formula & space group & system & functional & remark & result \\
\hline
TeSe$_2$ & R$\bar{3}$m, No. 166 & - & r2SCAN+D4 & - & magnetization M 0.00 Bohr magnetons per atom \\
NdSc3Zr4O14 & R-3m & - & r2SCAN & - & bulk modulus 177 GPa \\
Cd$_3$Te$_2$S & Imm2, No. 44 & (100) face, against: TiO2 & r2SCAN+rVV10 & - & ionization potential (semilocal DFT) 5.62 eV; semilocal EA 4.63 eV \\
defect chalcopyrite cadmium gallium telluride & - & neutral missing Ga atom, at the Ga-rich extreme & r2SCAN+rVV10 & - & formation energy 2.50 eV \\
Pt$_5$Co$_{24}$ & I$\bar{4}$3m, No. 217 & double counting: fixed, kelvin: 600 & r2SCAN+DMFT at 600 K with a fixed double counting & - & magnetic-ion contribution to the states at the poorer edge of the DMFT gap (0 if there is no gap or a wide band sets it) 0.00 % \\
Co$_3$Te$_8$ & R$\bar{3}$, No. 148 & - & r2SCAN & the magnetic order is undecided & magnetization M 0.09 Bohr magnetons per atom \\
Fe$_3$W$_2$Si & P6$_3$/mmc, No. 194 & - & r2SCAN & - & crystal density 12.33 g/cc; formation energy with respect to competing phases -8 meV atom⁻¹; E$_{coh}$ 5.92 eV/atom; DOS at the Fermi level 0.51 per eV per atom \\
Mg$_2$La$_2$GeO$_7$ & P$\bar{4}$2$_1$m, No. 113 & - & r2SCAN & - & modulus of rigidity (G) 47 GPa; elastic modulus 124 GPa \\
Ti$_3$CrS$_8$ & R$\bar{3}$m, No. 166 & - & r2SCAN+rVV10 & - & barrier height for layer gliding 3.17 meV/Å^2; interlayer slip barrier (harder-to-shear interface if there are two) 3.17 meV/Å^2 \\
CuSbAs$_2$ & I$\bar{4}$2d, No. 122 & - & r2SCAN & - & bulk modulus 67 GPa \\
NiMnV4O12 & P-1 & - & r2SCAN+U & the magnetic order is undecided & magnetization M 0.00 Bohr magnetons per atom \\
GaCaH$_5$ & P2$_1$, No. 4 & - & HSE06 & - & computed VBM–CBM gap 5.26 eV \\
Ga$_3$ZnZr$_4$ & Pmm2, No. 25 & - & r2SCAN & - & magnetization M 0.00 Bohr magnetons per atom \\
alpha-alumina & - & N-for-O substitution & the study of a defect (r2SCAN, against HSE06's band edges) & - & defect formation enthalpy at mid-gap E$_F$ under the growth conditions most favourable to the defect 1.58 eV \\
SnIn$_2$ZnEu & I4mm, No. 107 & - & r2SCAN+rVV10 & - & weighted surface energy γ̄ (Wulff shape) 0.685 J/m2; particle flatness (Wulff model) 1; elongation of the Wulff polyhedron 1.2; Wadell sphericity of the Wulff polyhedron 0.93; formation energy at a particle size of 5 nm -0.260 eV/atom \\
Mg$_3$Y$_3$N & Fd$\bar{3}$m, No. 227 & - & r2SCAN & - & formation energy E$_f$ of the most favorable swap defect between two different elements 2.48 eV \\